* RuSe2 (space group Pa-3): DFT (PBEsol) lowest zone-center optical phonon frequency (negative if imaginary) 135.3 cm-1
* YScGaN3 (space group No. 44): MACE-MPA-0+D3(BJ) (machine-learned potential) lowest zone-center optical phonon frequency (negative if imaginary) -157.8 cm-1
* AuInAs2 (space group No. 123): SevenNet-l3i5 (machine-learned potential) lowest zone-center optical phonon frequency (negative if imaginary) -81.71 cm-1
* magnesium hafnate (space group No. 221): AM05 lowest zone-center optical phonon frequency (negative if imaginary) -241.9 cm-1
* Mg3SSe2 (space group No. 119): revPBE+D3(BJ) lowest zone-center optical phonon frequency (negative if imaginary) 61.41 cm-1
* ordered Si0.5Sn0.5 (space group No. 156): SevenNet-0 (machine-learned potential) lowest zone-center optical phonon frequency (negative if imaginary) 51.99 cm-1
* Li2ThN2 (space group No. 147), at a pressure of 3 GPa: r2SCAN meta-GGA lowest zone-center optical phonon frequency (negative if imaginary) 24.41 cm-1, mean electronic dielectric constant ε∞ 6.327, orientationally averaged refractive index in the long-wavelength limit 2.515, linear birefringence (e-ray index minus o-ray index) -0.372
* YSn3 (space group Pm-3m): r2SCAN meta-GGA lowest zone-center optical phonon frequency (negative if imaginary) 63.57 cm-1